Simulation summary

Compound	Symmetry	System	Method	Remark	Formation energy [eV]
intermetallic VNi₇	#225	Vac_Ni (q = 0) center (next to 12 Ni), Ni-rich limit, 32-atom supercell	DFT-r2SCAN	doubtful	1.29
Fe₁₁Ge₅ (iron germanide)	#221	V_Ge (q = 0) center (site 1 of 3), Ge-rich limit, 32-atom supercell	DFT-PBEsol	-	1.09
BaSn₅Te₆ (barium tin telluride)	#12	V_Sn (q = 0) center (site 1 of 3), 36-atom simulation cell, with respect to the elemental phases	PET-MAD-S 1.6 (machine-learned potential)	-	0.66
TaTi₂SnS₈ (tantalum titanium tin sulfide)	#12	V_S (q = 0) center (site 3 of 4), 24-atom simulation cell, with respect to the elemental phases	rev-vdW-DF2	doubtful: it includes the strain energy of another functional's geometry	1.53
intermetallic Ta₂Ru₃Co₃	#99	Ru_Co (q = 0) center (next to 4 Co, 4 Ru and 4 Ta), 32-atom simulation cell, with respect to the elemental phases	DFT-r2SCAN	-	-0.11
BaAgInP₂ (barium silver indium phosphide)	#12	V_Ba (q = 0) center, 30-atom simulation cell, with respect to the elemental phases	DFT (LDA)	doubtful: it includes the strain energy of another functional's geometry	3.97
HgZnS₂ (mercury zinc sulfide)	#6	S_Hg (q = 0) center (site 1 of 3), 24-atom simulation cell, with respect to the elemental phases	PET-OMat-S (machine-learned potential)	-	1.42
Co2AgAl2	R3m	neutral Co vacancy (next to 6 Al and 6 Co), 35-atom cell, from the pure elements	r2SCAN+rVV10	doubtful: it includes the strain energy of another functional's geometry	1.30
Sn₄SiGe₅	#8	V_Sn (q = 0) center (site 3 of 4), 30-atom simulation cell, with respect to the elemental phases	DFT-HSE06	doubtful: it includes the strain energy of another functional's geometry	1.96
intermetallic TaW₂Mo	#216	Mo_W (q = 0) center (next to 4 Mo and 4 W), 32-atom simulation cell, with respect to the elemental phases	DFT-r2SCAN	-	0.09
BaSnZnSb2	Cc	neutral Sn-on-Zn antisite, 30-atom cell, from the pure elements	AM05	doubtful: it includes the strain energy of another functional's geometry	0.46
intermetallic Au₈Ag₃In₂	#65	Ag_In (q = 0) center, 26-atom simulation cell, with respect to the elemental phases	DFT-HSE06	doubtful: it includes the strain energy of another functional's geometry	0.72
SnGe₂Si₉	#8	Snᵢ (q = 0) center, 36-atom simulation cell, with respect to the elemental phases	r2SCAN+SOC	doubtful: it includes the strain energy of another functional's geometry	4.31
SnGeSi₂O₈	#81	Ge_Si (q = 0) center, 24-atom simulation cell, with respect to the elemental phases	r2SCAN+D3(BJ)-ATM	-	3.77
Zr₃V₂C₅ (zirconium vanadium carbide)	#166	Vac_C (q = 0) center (next to 6 V), 40-atom simulation cell, with respect to the elemental phases	mBEEF	doubtful: it includes the strain energy of another functional's geometry	-0.39
TiPt₄Se₅Te₅	#156	Tiᵢ (q = 0) center, 45-atom simulation cell, with respect to the elemental phases	SevenNet-l3i5 (machine-learned potential)	doubtful: it includes the strain energy of another functional's geometry	-1.85
Cd₅Zn₅S₈Se₂	#8	V_S (q = 0) center (site 4 of 8), 40-atom simulation cell, with respect to the elemental phases	SOGGA	doubtful: it includes the strain energy of another functional's geometry	2.73
SrMgCu₂Si₂ (strontium magnesium copper silicide)	#164	Hᵢ (q = 0) center, 24-atom simulation cell, with respect to the elemental phases	r2SCAN+SOC	doubtful: it includes the strain energy of another functional's geometry	-0.32
intermetallic HfCr₂Al₅	#12	Hf_Al (q = 0) center (next to 8 Al and 4 Hf), 32-atom simulation cell, with respect to the elemental phases	MACE-MPA-0 (machine-learned potential)	-	0.97
YInSe₃ (yttrium indium selenide)	#156	Hᵢ (q = 0) center, 35-atom simulation cell, with respect to the elemental phases	r2SCAN+D3(BJ)	doubtful	1.06
PBr₅	#57	V_P (q = 0) center, Br-rich limit, 48-atom supercell	TM	doubtful: it includes the strain energy of another functional's geometry	-0.36
Cd6ZnS7	I-4m2	neutral S vacancy (site 1 of 4), 28-atom cell, from the pure elements	optB88-vdW	-	2.66
Ag4Cu	C2/m	neutral Ag vacancy, 30-atom cell, Cu-rich	DFT-PBEsol	doubtful: it relaxed to a cell whose proportions differ from the given one's by over 8%	1.10
Hg₃S₂Se	#8	V_Hg (q = 0) center (next to 2 S and 2 Se), 36-atom simulation cell, with respect to the elemental phases	DFT-HSE06	doubtful: it includes the strain energy of another functional's geometry	3.18
Zr2Cu2Zn	P4/mbm	neutral Zn vacancy, 30-atom cell, from the pure elements	SevenNet-l3i5 (machine-learned potential)	-	2.02
La₃InO₃ (lanthanum indium oxide)	#12	V_La (q = 0) center (site 1 of 3), 28-atom simulation cell, with respect to the elemental phases	DFT-r2SCAN	-	3.12
Zr3TaC2N2	R-3m	neutral N vacancy, 32-atom cell, from the pure elements	r2SCAN+SOC	-	3.38
Pb₇SeTe₆	#139	V_Te (q = 0) center (site 3 of 3), 28-atom simulation cell, with respect to the elemental phases	MACE-MPA-0 (machine-learned potential)	-	1.64
intermetallic Au₂Zn₂Al	#13	V_Zn (q = 0) center (12-fold site), 30-atom simulation cell, with respect to the elemental phases	DFT-PBEsol	doubtful	0.90
Hf₃Zr₃Ti₂N₈ (hafnium zirconium titanium nitride)	#8	Nᵢ (q = 0) center, 48-atom simulation cell, with respect to the elemental phases	DFT-r2SCAN	-	2.82
Ce₃FeAlS₇ (cerium iron aluminum sulfide)	#173	V_S (q = 0) center (site 1 of 3), 24-atom simulation cell, with respect to the elemental phases	DFT-PBEsol	-	3.48
Cu₂CdSnS₃Se	#8	Sᵢ (q = 0) center, 32-atom simulation cell, with respect to the elemental phases	DFT-HSE06	doubtful: it includes the strain energy of another functional's geometry	2.12